Computed values

1. HfSnS2Se2 (space group P3m1), neutral Sn-on-S antisite (next to 3 Sn), 24-atom cell: PBE+D3(BJ) calculated highest occupied to lowest unoccupied eigenvalue gap 0.000 eV
2. ordered Ta0.5Nb0.5P (space group Imm2), Ti-on-Ta substitution (Ti_Ta), 11.1% Ti substitution: AM05 calculated highest occupied to lowest unoccupied eigenvalue gap 0.000 eV
3. ordered In0.5Ga0.5P0.5Sb0.5 (space group Pm), Cd-on-In substitution (Cd_In) (site 1 of 2), site fraction 1/8: DFT (PBEsol) calculated highest occupied to lowest unoccupied eigenvalue gap 0.000 eV
4. ordered MoSSe0.5Te0.5 (space group P3m1), Sb-on-Te substitution (Sb_Te), site fraction 1/4: DFT-LDA calculated highest occupied to lowest unoccupied eigenvalue gap 0.000 eV